Computed values

At the LAK on r²SCAN geometries level, an O atom (bonded to 3 Ga at 1.83 to 1.95 Å) in low-density amorphous InGaZnO₄ (5.24 g/cm³) (defect-free, quenched sample 1) (remark: such values missed their lab check; a learned potential made the glass) shows a C_Q(¹⁷O) of 3.98 MHz.
At the PBEsol + defect scattering theory level, Cl on Al's site in Al5W (P6322) (the 2d Al site) (remark: not checked against measurements; only the initial slope, as a whole at.% may add far less) shows an orientationally averaged specific residual resistivity (dilute limit) of 56.8 μΩ cm per at.%.
According to DFT-r2SCAN, Sc(Al) in AlAs (aluminum arsenide) has a d_min(Sc–As), q = 0 of 2.58 Å and an off-centre displacement of the Sc atom at charge 0 of 0.09 Å.
According to DFT-r2SCAN, the Ir(111)/W(110)/Ir(111) heterostructure (fcc/bcc/fcc, 7 atomic planes of W) (listed from the bottom up, matched at 15:14:15 surface cells, strained by up to 1.8%, each crystal's close-packed rows turned from the last one's by 11° then 11°, the two leads twinned) (remark: this method missed its lab check; an idealized interface) has a thermodynamic work of adhesion, W/upper Ir interface of 5.50 J/m².